formula, system, functional, remark, result
bare (101) surface of anatase TiO2, "ordered monolayer of the phosphonic acid C12H24F3O3P (R-PO(OH)2 → RPO3H* + H*, R = 12,12,12-trifluorododecyl, H* on a surface anion)", r2SCAN+rVV10 on rev-vdW-DF2 geometries, "this kind of calculation missed its lab check; at one density or more, protons moved, so the layer isn't quite the equation's product", SAM packing density with the lowest energy per adsorbate (2.58 vs 3.45 vs 3.88) 2.58 molecules/nm²
bare (110)-oriented tantalum surface, "ordered monolayer of the carboxylic acid C7H5F9O2 (R-COOH → RCOO* + ½ H2, R = 1H,1H,2H,2H-perfluorohexyl)", BEEF-vdW on rev-vdW-DF2 geometries, "this kind of calculation missed its lab check; at one density or more, a carboxylate has bent over, and binds through its carbon too", SAM packing density with the lowest energy per adsorbate (2.61 vs 3.26 vs 3.72) 3.26 molecules/nm²
"bare CoSi2(111), ending in a Si-Co-Si trilayer", "ordered monolayer of the phosphonic acid C4H11O3P (R-PO(OH)2 → RPO3H* + ½ H2, R = butyl)", r2SCAN+rVV10 on rev-vdW-DF2 geometries, "this kind of calculation missed its lab check; at one density or more, a packing that reacted further is lower, so the layer may not last; at one density or more, a proton has passed between the heads, so the equation gives their average form; at one density or more, includes a rearrangement of the surface", coverage Γ with the lowest energy per adsorbed molecule (3.28 or 4.1) 3.28 molecules/nm²
bare (100)-oriented copper surface, "ordered monolayer of the amine C10H6F17N (R-NH2 → RNH2*, R = 1H,1H,2H,2H-perfluorodecyl)", BEEF-vdW on rev-vdW-DF2 geometries, this kind of calculation missed its lab check, SAM packing density with the lowest energy per adsorbate (2.25 vs 2.63 vs 3.16) 2.63 molecules/nm²